DFT results

PET-MAD-S 1.6 (machine-learned potential) predicts that tetragonal BaAl₃Si [I4mm] has a volume per atom of 22.3 A^3/atom.
r2SCAN+D4 predicts that Ca2SF2 [I4/mmm] has a volume per atom of 16.3 A^3/atom.
SevenNet-0 (machine-learned potential) predicts that Ni3Cu2Pt [C2/m] has a volume per atom of 12.0 A^3/atom.
DFT (PBEsol) predicts that ThSiSe [I4/mmm] has a volume per atom of 22.8 A^3/atom.
r2SCAN meta-GGA predicts that cubic ZrRu₂In [Fm3̄m] has a volume per atom of 16.8 A^3/atom.
OFR2 gives tetragonal Y₄MoAl₃ [I4/mmm] a volume per atom of 22.6 A^3/atom.
HSE06 hybrid DFT gives tetragonal NbAu₂Zn₃ [P4/mmm] a volume per atom of 16.0 A^3/atom.
HSE06+D3(BJ) gives Hf2TeSe [Imma] (remark: doubtful: it relaxed to a cell whose proportions differ from the given one's by over 8%) a volume per atom of 20.7 A^3/atom.
r2SCAN meta-GGA gives orthorhombic ordered Sn₀.₄Si₀.₆ [Imm2] (6 GPa) a volume per atom of 23.7 A^3/atom.
SevenNet-l3i5 (machine-learned potential) gives monoclinic Cd₄Mg₂Se₃STe₂ [C2] a volume per atom of 30.4 A^3/atom.
r2SCAN meta-GGA gives monoclinic Na₄GaI₅ [C2/m] a volume per atom of 34.3 A^3/atom.
SevenNet-0 (machine-learned potential) gives tetragonal AgMg₂GaS₄ [I4̄2m] a volume per atom of 22.7 A^3/atom.
HISS predicts that cubic Sr₈RuPt₃ [Pm3̄m] has a volume per atom of 33.7 A^3/atom.
MS0 predicts that rhombohedral ordered Cd₀.₆Hg₀.₄S [R3m] (-2% axial strain in the [0001] direction) has a volume per atom of 25.6 A^3/atom.
r2SCAN meta-GGA predicts that Re4S4TeSe3 [R3m] has a volume per atom of 19.7 A^3/atom.
r2SCAN meta-GGA gives BaSrGa2Ge2 [P4mm] a volume per atom of 27.5 A^3/atom.